Simulation summary

- CsSrScBr6 (space group P-31c, No. 163): r2SCAN+SOC VB spin splitting 0.00 meV, spin-splitting parameter α of the valence band 0.00 eV Å, spin splitting of the conduction band 0.00 meV, conduction band spin splitting parameter α_c 0.00 eV Å
- C13H9N3O2 (space group P21): r2SCAN+SOC VB spin splitting 0.00 meV, spin splitting of the conduction band 0.00 meV
- Rb2Ce2MgSe6 (space group C2/m, No. 12): r2SCAN+SOC VB spin splitting 0.00 meV, spin-splitting parameter α of the valence band 0.00 eV Å, spin splitting of the conduction band 0.00 meV, conduction band spin splitting parameter α_c 0.00 eV Å
- KNa2ZnF5 (space group Immm): r2SCAN+SOC VB spin splitting 0.00 meV, spin-splitting parameter α of the valence band 0.00 eV Å, spin splitting of the conduction band 0.00 meV, conduction band spin splitting parameter α_c 0.00 eV Å
- FrRbSb3 (space group Fmmm): r2SCAN+SOC VB spin splitting 0.00 meV, spin-splitting parameter α of the valence band 0.00 eV Å, spin splitting of the conduction band 0.00 meV, conduction band spin splitting parameter α_c 0.00 eV Å
- C7H6S5 (space group P-1, No. 2): r2SCAN+SOC VB spin splitting 0.00 meV, spin-splitting parameter α of the valence band 0.00 eV Å, spin splitting of the conduction band 0.00 meV, conduction band spin splitting parameter α_c 0.00 eV Å
- Li4YTaO6 (space group C2, No. 5): r2SCAN+SOC VB spin splitting 4 meV, spin splitting of the conduction band 0.00 meV, conduction band spin splitting parameter α_c 0.10 eV Å
- Cs4Zr6BBr17 (space group P-421m): r2SCAN+SOC VB spin splitting 0.00 meV, spin splitting of the conduction band 0.00 meV
- AgBi2CuO2S2 (space group P-4m2): r2SCAN+SOC VB spin splitting 9 meV, spin splitting of the conduction band 0.00 meV
- LaAlGeO5 (space group C2/c): r2SCAN+SOC VB spin splitting 0.00 meV, spin-splitting parameter α of the valence band 0.00 eV Å, spin splitting of the conduction band 0.00 meV, conduction band spin splitting parameter α_c 0.00 eV Å
- CuInS2 (space group Pna21): r2SCAN+SOC VB spin splitting 0.00 meV, spin splitting of the conduction band 0.00 meV, conduction band spin splitting parameter α_c 0.06 eV Å
- AgScS2 (space group P3m1, No. 156): r2SCAN+SOC VB spin splitting 0.00 meV, spin-splitting parameter α of the valence band 0.11 eV Å, spin splitting of the conduction band 0.00 meV
- C10H10F3NO7 (space group P-1, No. 2): r2SCAN+SOC VB spin splitting 0.00 meV, spin-splitting parameter α of the valence band 0.00 eV Å, spin splitting of the conduction band 0.00 meV, conduction band spin splitting parameter α_c 0.00 eV Å
- CaIn2F6 (space group C2/c, No. 15): r2SCAN+SOC VB spin splitting 0.00 meV, spin-splitting parameter α of the valence band 0.00 eV Å, spin splitting of the conduction band 0.00 meV, conduction band spin splitting parameter α_c 0.00 eV Å
- Ag2PbSiF8 (space group P2/m, No. 10): r2SCAN+SOC VB spin splitting 0.00 meV, spin-splitting parameter α of the valence band 0.00 eV Å, spin splitting of the conduction band 0.00 meV, conduction band spin splitting parameter α_c 0.00 eV Å
- Cs3PO3S (space group P21/m, No. 11): r2SCAN+SOC VB spin splitting 0.00 meV, spin-splitting parameter α of the valence band 0.00 eV Å, spin splitting of the conduction band 0.00 meV, conduction band spin splitting parameter α_c 0.00 eV Å
- Tl2LaAcS4 (space group P2/m, No. 10): r2SCAN+SOC VB spin splitting 0.00 meV, spin-splitting parameter α of the valence band 0.00 eV Å, spin splitting of the conduction band 0.00 meV, conduction band spin splitting parameter α_c 0.00 eV Å
- Ga2TiO5 (space group C2/c, No. 15): r2SCAN+SOC VB spin splitting 0.00 meV, spin-splitting parameter α of the valence band 0.00 eV Å, spin splitting of the conduction band 0.00 meV, conduction band spin splitting parameter α_c 0.00 eV Å
- Pb4As2S6ICl (space group Pmn21): r2SCAN+SOC VB spin splitting 0.00 meV, spin splitting of the conduction band 4 meV
- CsTl2BS3 (space group P21/m, No. 11): r2SCAN+SOC VB spin splitting 0.00 meV, spin-splitting parameter α of the valence band 0.00 eV Å, spin splitting of the conduction band 0.00 meV, conduction band spin splitting parameter α_c 0.00 eV Å
- K2CaH3F (space group Immm, No. 71): r2SCAN+SOC VB spin splitting 0.00 meV, spin-splitting parameter α of the valence band 0.00 eV Å, spin splitting of the conduction band 0.00 meV, conduction band spin splitting parameter α_c 0.00 eV Å
- C20H36Sn2 (space group P-1, No. 2): r2SCAN+SOC VB spin splitting 0.00 meV, spin-splitting parameter α of the valence band 0.00 eV Å, spin splitting of the conduction band 0.00 meV, conduction band spin splitting parameter α_c 0.00 eV Å
- Sr3Nb2O8 (space group R-3m, No. 166): r2SCAN+SOC VB spin splitting 0.00 meV, spin-splitting parameter α of the valence band 0.00 eV Å, spin splitting of the conduction band 0.00 meV, conduction band spin splitting parameter α_c 0.00 eV Å
- ordered PbSe0.25S0.75 (space group R-3m, No. 166): r2SCAN+SOC VB spin splitting 0.00 meV, spin-splitting parameter α of the valence band 0.00 eV Å, spin splitting of the conduction band 0.00 meV, conduction band spin splitting parameter α_c 0.00 eV Å
- GaAtCl (space group C2/m, No. 12): r2SCAN+SOC VB spin splitting 0.00 meV, spin-splitting parameter α of the valence band 0.00 eV Å, spin splitting of the conduction band 0.00 meV, conduction band spin splitting parameter α_c 0.00 eV Å
- BaCaZnSn (space group F-43m): r2SCAN+SOC VB spin splitting 17 meV, spin splitting of the conduction band 0.00 meV
- La8InAl7O24 (space group Pm-3m): r2SCAN+SOC VB spin splitting 0.00 meV, spin-splitting parameter α of the valence band 0.00 eV Å, spin splitting of the conduction band 0.00 meV, conduction band spin splitting parameter α_c 0.00 eV Å
- Na2SrZrF8 (space group I-4, No. 82): r2SCAN+SOC VB spin splitting 0.00 meV, spin splitting of the conduction band 2 meV
- La2NTeF (space group I-4m2, No. 119): r2SCAN+SOC VB spin splitting 0.00 meV, spin splitting of the conduction band 0.00 meV
- HfMo2O8 (space group P-31c): r2SCAN+SOC VB spin splitting 0.00 meV, spin-splitting parameter α of the valence band 0.00 eV Å, spin splitting of the conduction band 0.00 meV, conduction band spin splitting parameter α_c 0.00 eV Å
- caesium chlorate (space group R3m, No. 160): r2SCAN+SOC VB spin splitting 4 meV, spin-splitting parameter α of the valence band 0.05 eV Å, spin splitting of the conduction band 0.00 meV
- KSbTeSe (space group P3m1, No. 156): r2SCAN+SOC VB spin splitting 90 meV, spin splitting of the conduction band 16 meV, conduction band spin splitting parameter α_c 0.62 eV Å